First-principles data

hexagonal Cu6ScLaCa (space group P6/mmm, hexagonal) (in the CaLaGdCu6 lattice) was studied in PBEsol+U, where its density of states within about 0.4 eV of the Fermi energy equals 0.675 states/eV per atom.
Mo4VSTe9 (space group Cm) was studied in rVV10, where its density of states within about 0.4 eV of the Fermi energy equals 0.471 states/eV per atom.
Within vdW-DF-cx, monoclinic PtTiZr2Se8 (space group P2/m, monoclinic) (under an applied pressure of 2 GPa) (remark: doubtful: the average over energy may be far from the value at the Fermi level itself, and can even change the other way) is found to have a density of states within about 0.4 eV of the Fermi energy of 0.249 states/eV per atom.
Within r2SCAN meta-GGA, monoclinic Mo3TaSe6Te2 (space group Cm, monoclinic) is found to have a density of states within about 0.4 eV of the Fermi energy of 0.367 states/eV per atom.